trigonal Co2AlSi2(0001)/cubic CoSi2(111)
functional: r2SCAN+rVV10
work of separation (WoS): 3.90 J/m²
closest atomic contact across the interface: 2.25 Å
junction contact potential: -0.321 eV

post-perovskite CaPtO3(110)/cubic InP(110)
functional: r2SCAN+rVV10
work of separation (WoS): 2.08 J/m²
closest atomic contact across the interface: 1.62 Å
interfacial dipole shift: 1.30 eV

cubic GaAs(110)/rhombohedral KYS2(10-14)
functional: r2SCAN+rVV10
work of separation (WoS): 0.530 J/m²
closest atomic contact across the interface: 2.43 Å
interfacial dipole shift: 1.38 eV

tetragonal V8N(100)/fcc Au(100)
functional: r2SCAN+rVV10
work of separation (WoS): 4.48 J/m²
closest atomic contact across the interface: 2.67 Å
junction contact potential: -1.14 eV

tetragonal YSi2(001)/rhombohedral PdCoO2(0001), fit 3
functional: r2SCAN+rVV10
work of separation (WoS): 4.84 J/m²
closest atomic contact across the interface: 2.17 Å
junction contact potential: 0.104 eV

β′-NbRu(101)/cubic BaO(100)
functional: r2SCAN+rVV10
remark: this method failed a lab check: work of separation
work of separation (WoS): 1.46 J/m²

trigonal SrZn2P2(0001)/hexagonal CdS(10-10)
functional: r2SCAN+rVV10
work of separation (WoS): 0.959 J/m²
closest atomic contact across the interface: 2.34 Å
interfacial dipole shift: -0.820 eV

pyrochlore Lu2Sn2O7(110)/cubic CsAu(110)
functional: r2SCAN+rVV10
work of separation (WoS): 0.974 J/m²
closest atomic contact across the interface: 2.63 Å
interfacial dipole shift: 1.09 eV

fcc Al(111)/tetragonal Ta2Ni(101), fit 3
functional: r2SCAN+rVV10
work of separation (WoS): 4.27 J/m²
closest atomic contact across the interface: 2.29 Å
junction contact potential: -0.306 eV

tetragonal Zn3P2(001)/orthorhombic SrZrO3(101)
functional: r2SCAN+rVV10
work of separation (WoS): 1.02 J/m²
closest atomic contact across the interface: 1.91 Å
interfacial dipole shift: 1.76 eV

P42/mcm AgTaF6(001) on I4/mcm Ba3SiO5(001)
functional: r2SCAN+rVV10
work of separation (WoS): 1.44 J/m²
closest atomic contact across the interface: 2.16 Å
interfacial dipole shift: 2.12 eV

P42/mnm MgF2(100) on Pnma K2SO4(001)
functional: r2SCAN+rVV10
work of separation (WoS): 0.443 J/m²
closest atomic contact across the interface: 2.06 Å
interfacial dipole shift: 2.70 eV

P63/mmc NbSe2(0001) on F-43m AlSb(110)
functional: r2SCAN+rVV10
remark: this method failed a lab check: work of separation
work of separation (WoS): 0.563 J/m²

rock-salt InTe(100)/ferroelectric orthorhombic ZrO2(100)
functional: r2SCAN+rVV10
remark: this method failed a lab check: work of separation
work of separation (WoS): 0.558 J/m²

cubic MgRh2O4(111)/hexagonal ScAl3C3(0001)
functional: r2SCAN+rVV10
work of separation (WoS): 4.31 J/m²
closest atomic contact across the interface: 1.98 Å
interfacial dipole shift: -0.0809 eV

monoclinic TaAs2(20-1)/monoclinic Ta2Se3(10-1)
functional: r2SCAN+rVV10
work of separation (WoS): 0.607 J/m²
closest atomic contact across the interface: 2.81 Å
junction contact potential: 0.651 eV